First-principles data

orthorhombic PdYbZn (Pnma); DFT-HSE06; density of states within about 0.4 eV of the Fermi level 0.336 states/eV per atom
tetragonal ordered RhIn0.2Al0.8 (P4/mmm); DFT-r2SCAN; density of states within about 0.4 eV of the Fermi level 0.245 states/eV per atom
rhombohedral ordered In0.5Al0.5P0.75Sb0.25 (R3m), Te dopant on a Sb site, 1/4 substitution; r2SCAN-L; density of states within about 0.4 eV of the Fermi level 0.210 states/eV per atom
Fe7Al (I4/mmm), Si substituting for Al, 1 in 4; N12; density of states within about 0.4 eV of the Fermi level 1.029 states/eV per atom; spin polarisation near the Fermi level 10.33 %; net spin moment of the cell 55.14 μB; largest spin moment on one atom 2.215 μB
Y9In3N2 (P-3m1); DFT-HSE06; density of states within about 0.4 eV of the Fermi level 0.627 states/eV per atom
orthorhombic Co2GeSiW (Cmcm); DFT (LDA); density of states within about 0.4 eV of the Fermi level 0.775 states/eV per atom; energy of mixing from Co2WSi2 and Co2WGe2 in the I4/mmm structure 9.366 meV/atom
tetragonal ordered CaZn2In1.5Ga0.5 (P-4m2), neutral Ca-on-In antisite (5-fold site), supercell size: 30 atoms; DFT-HSE06; density of states within about 0.4 eV of the Fermi level 0.291 states/eV per atom
rhombohedral Au2InSbSn2 (R3m), neutral Sb vacancy defect, supercell size: 24 atoms; MS-B86bl; density of states within about 0.4 eV of the Fermi level 0.412 states/eV per atom
rhombohedral NiRhSb2Ti2 (R3m); DFT-r2SCAN; density of states within about 0.4 eV of the Fermi level 0.850 states/eV per atom
tetragonal Mo2NbSi8W (I4/mmm), neutral Nb-on-Mo antisite, supercell size: 24 atoms; MS2; density of states within about 0.4 eV of the Fermi level 0.255 states/eV per atom
hexagonal Bi5La3Nb (P63/mcm); DFT-r2SCAN; density of states within about 0.4 eV of the Fermi level 0.617 states/eV per atom
tetragonal S4Sc5Si (I4/m); DFT-PBEsol; density of states within about 0.4 eV of the Fermi level 0.406 states/eV per atom; shear modulus (Hill average) 62.49 GPa; Young's modulus (Hill average) 155.6 GPa; elastic constant C11 219.0 GPa; elastic constant C12 53.36 GPa; elastic constant C13 31.21 GPa
orthorhombic MnP3Pt7Sr2 (F222), S dopant on a P site (4-fold site), 1/6 substitution; DFT-PBEsol; density of states within about 0.4 eV of the Fermi level 0.343 states/eV per atom; spin polarisation near the Fermi level 14.79 %; net spin moment of the cell 9.393 μB; largest spin moment on one atom 4.086 μB
orthorhombic CaMoO3, Sb dopant on a Ca site, 12.5% Sb doping; DFT-PBEsol; density of states within about 0.4 eV of the Fermi level 0.512 states/eV per atom
hexagonal HfScZr6 (P-6m2); DFT-PBEsol; density of states within about 0.4 eV of the Fermi level 0.979 states/eV per atom
rhombohedral Fe3IrSc2 (R-3m), Co dopant on a Fe site, 1/12 substitution; EV93; density of states within about 0.4 eV of the Fermi level 0.767 states/eV per atom; spin polarisation near the Fermi level -11.78 %; net spin moment of the cell 21.99 μB; largest spin moment on one atom 2.202 μB